First-principles data

[DFT-r2SCAN] Sc6Rh30Ge19 (P-3): calculated band gap Eg = 0.00 eV
[DFT-r2SCAN] Na5Pb3Sb (P6_3/mcm): ΔEf = -0.13 eV per atom
[DFT-r2SCAN] K2CaGe2Te2O12 (R-3): principal component of the electric field gradient at the potassium nucleus = -3.92 10²¹ V/m², EFG asymmetry parameter η at K = 0.00, ³⁹K pure quadrupole resonance frequency = 2.86 MHz, ³⁹K QCC = 5.71 MHz
[DFT-r2SCAN] SrCdO2 (P6_3mc): ΔEf = -2.04 eV per atom
[DFT-PBE] BaAu3Ge (I4mm): ΔEf = -0.53 eV per atom
[r²SCAN, harmonic] LiPtH2 (R-3m): min. optical phonon freq. at Γ (DFT-r2SCAN, neg. if imag.) = 290 cm-1, highest Γ-point phonon frequency without LO-TO splitting (r2SCAN) = 2237 cm-1, lowest wavenumber of the cell-doubling phonons calculated with r2SCAN (negative if imaginary) = 63 cm-1, frequency of the leading phonon instability in r²SCAN (negative, 0 if no mode is unstable) = 0 cm-1, maximum phonon frequency (r2SCAN) = 2238 cm-1, average phonon frequency (r2SCAN) = 762 cm-1
[r²SCAN, averaged at 300 K] YZnPO (R-3m): ⟨mh*⟩ = 0.496 m0
[DFT-r2SCAN] W2ReOs4SiB2 (P4/mbm): ΔEf = -0.25 eV per atom
[r²SCAN+rVV10, for the best-conducting or the mean polarisation] BaSrPt2P2 (P-3m1), wavelength: 544, thickness: 10: energy of the lowest-lying plasmon mode for the most conducting or the mean polarization = 3.23 eV
[DFT-r2SCAN] Zr2RuSi2 (C2/m): ΔEf = -0.97 eV per atom
[DFT-r2SCAN] half-Heusler ZrPdSn: volumetric mass density = 8.18 g/cm³, energy relative to competing phases = -164 meV atom⁻¹, cohesive energy = 5.21 eV per atom; vs experiment: density 8.32 g/cm³ (AgAsMg type, powder, X-ray density)
[r²SCAN+rVV10] Li3AlP2 (P-4m2): volumetric mass density = 2.00 g/cm³, cohesive energy = 3.21 eV per atom; vs experiment: Li3AlP2 (orthorhombic): density 1.866 g/cm³ (calculated from X-ray cell)
[r²SCAN's bands fitted to HSE06's (with spin-orbit coupling)] CaAlSiH (P3m1), temperature: 300, bands: hse06, carriers: holes, doping: 19: input bandgap (HSE06+SOC) = 0.89 eV
[rev-vdW-DF2] GaTeI (P2_1/c): magnetic moment per atom = 0.00 μB/atom
[DFT-HSE06] Na2Ca2NCl3 (P-3m1): calculated band gap Eg = 3.36 eV
[DFT-r2SCAN] LuTaC2 (R-3m): volumetric mass density = 12.68 g/cm³, energy relative to competing phases = -97 meV atom⁻¹, cohesive energy = 7.63 eV per atom, D(EF) = 0.13 per eV per atom